When Ca5P3 [Pnma, No. 62] is calculated with r2SCAN+rVV10, the Bader partial charge averaged over Ca sites is 1.34 e and the Bader partial charge averaged over P sites is -2.13 e.
When BaLaCuS3 [Pnma] is calculated with r2SCAN+rVV10, the Bader partial charge averaged over Ba sites is 1.48 e, the Bader partial charge averaged over La sites is 1.88 e, the Bader partial charge averaged over Cu sites is 0.42 e and the Bader partial charge averaged over S sites is -1.26 e.
When LaNi [Cmcm] is calculated with r2SCAN, the Bader partial charge averaged over La sites is 1.13 e and the Bader partial charge averaged over Ni sites is -1.13 e.
We ran r2SCAN on Co2PrB2C [I4/mmm, No. 139] and found that its Bader partial charge averaged over Pr sites is 1.70 e, its Bader partial charge averaged over Co sites is 0.01 e, its Bader partial charge averaged over B sites is 0.32 e and its Bader partial charge averaged over C sites is -2.35 e.
We ran r2SCAN+rVV10 on Cr3RhTe8 [R-3m] and found that its Bader partial charge averaged over Cr sites is 0.92 e, its Bader partial charge averaged over Rh sites is -0.15 e and its Bader partial charge averaged over Te sites is -0.33 e.
We ran r2SCAN+U on IrCoSrO6 [P312, No. 149] and found that its Bader partial charge averaged over Sr sites is 1.71 e, its Bader partial charge averaged over Co sites is 1.58 e, its Bader partial charge averaged over Ir sites is 2.37 e and its Bader partial charge averaged over O sites is -0.94 e.
When Pd4Co3CaO12 [Im-3, No. 204] is calculated with r2SCAN+U, the Bader partial charge averaged over Ca sites is 1.65 e, the Bader partial charge averaged over Co sites is 1.49 e, the Bader partial charge averaged over Pd sites is 1.42 e and the Bader partial charge averaged over O sites is -0.98 e.
When RbSbH2Br8 [P-1] is calculated with r2SCAN+rVV10, the Bader partial charge averaged over Rb sites is 0.88 e, the Bader partial charge averaged over Sb sites is 1.85 e, the Bader partial charge averaged over H sites is 0.21 e and the Bader partial charge averaged over Br sites is -0.39 e.